Simulation summary

Calculations on RuO4 adsorbed on the bare (111) facet of Cu (coverage 1.14 per nm², intact) with rev-vdW-DF2 yield a shortest bond from adsorbate Ru to surface Cu of 2.68 Å.